DFT results

Within HSE12, La2Ni2Ga (010) (C2/c) (11.0 Å slab) (remark: doubtful: it includes the strain energy of another functional's geometry) is found to have a surface energy σ of 1.14 J m-2.

Within r2SCAN, Ta_W (q = 0) in Ta3W (R-3m) (32-atom supercell, W-rich conditions) is found to have an E_f of 0.08 eV.

Si substituting for Ga in CuAu-ordered Ga2PAs (P-4m2) (under +1% of biaxial strain in the (001) plane, 25% Si) was studied in PBEsol, where its lattice parameter along the a axis equals 3.962 angstrom, its lattice parameter c equals 5.323 angstrom, its average bond length at the dopant site (4 nearest neighbors) equals 2.319 angstrom and its ΔV/V (per-atom volumes) equals -3.139 %.

Within r2SCAN, Co8Fe4Si3Ge (P4/mmm) is found to have an average volume per atom of 11.1 A^3/atom.

Within r2SCAN, Al_Sn (q = 0) (site 3 of 3) in Sr2Ag3AlSn4 (P-4m2) (relative to the pure elements, supercell of 30 atoms) is found to have an E_f of 0.37 eV.

Hf2TiCrN4 (100) (I-4m2) (6.6 Å slab) was studied in r2SCAN+rVV10, where its magnetic moment equals 0.46 μB/atom.

Within PBEsol, a (001) film of VSiO3 (about 10 Å thick (on the ordered crystal's own axes), with S for the outermost O) is found to have a magnetic moment of 0.60 μB/atom.

Mo8Cr (110) (I4/mmm) (13.1 Å slab) was studied in HSEsol, where its computed electronic band gap equals 0.00 eV.

Vac_V (q = 0) (site 4 of 4) in V15Ru (Pm-3m) (32-site supercell) was studied in PBEsol, where its density of states within about 0.4 eV of the Fermi energy equals 1.378 states/eV per atom.

Within PBEsol, a thin film exposing the (100) face of BaAgSb (~7 Å thick, indexed on the ordered crystal's axes, outermost Ag replaced by Cu) is found to have a density of states within about 0.2 eV of the Fermi energy of 0.548 states/eV per atom, an electron spin polarization in an energy window around EF of 22.07 % and a largest atomic spin magnetic moment of 0.036 μ_B.

Within sX-LDA, SrSi2-type BaSi2 (001) (8.3 Å slab) is found to have a computed electronic band gap of 0.00 eV. In the lab, bulk BaSi2 (orthorhombic BaSi2 type, Pnma) shows a band gap of 1.3 eV (300 K, indirect).

BaS2O (Aea2) was studied in PBEsol, where its mh* (harmonic average over directions) equals 1.092 m_0 and its Γ-point frequency of the computational cell's topmost phonon branch equals 645.2 cm⁻¹.

NbFeGe (001) (Pnma) (10.5 Å slab) was studied in PBEsol+DMFT, where its largest persistent d-electron local moment in the paramagnet equals 2.262 μ_B and its highest instantaneous on-site magnetic moment of the d electrons equals 2.563 μ_B.

TbPt2In (P6_3/mmc) was studied in r2SCAN, where its average volume per atom equals 20.3 A^3/atom.

Within GW (G0W0 from r2SCAN), Ge substituting for Sn in Ca6Sn2NF (I4/mmm) (1 in 6) is found to have a computed max. energy gap near EF of 0.950 eV and a computed E_LUMO − E_HOMO of 0.950 eV.

A neutral H interstitial in Zr5TaSi4 (P4/m) (30-atom cell, from the pure elements) was studied in mBEEF (remark: doubtful: it includes the strain energy of another functional's geometry), where its E_f equals -0.81 eV.